Computed values

compound & case & functional & remark & peak cross-section of the O K-edge absorption (1st of 3 peaks) [Mb] & peak cross-section of the O K-edge absorption (2nd of 3 peaks) [Mb] & peak cross-section of the O K-edge absorption (3rd of 3 peaks) [Mb] \\
\hline
amorphous InGaZnO4 (cooled at 270 K/ps) & O atom (neighbours Ga at 1.84 Å (which has 4 O), Zn at 1.97 Å (4 O), In at 2.08 Å (6 O)), defect-free, quenched sample 6, 1 eV broadening, energy scale calibrated to ZnO's measured peak & r2SCAN with half a core hole & not checked against measurements; a learned potential made the glass & 1.06 & 0.74 & 0.74 \\